Calculated properties

| Compound | Symmetry | Functional | Remark | Formation energy [eV/atom] |
|---|---|---|---|---|
| WTiC | R3m | vdW-DF | doubtful: it includes the strain energy of another functional's geometry | -0.42 |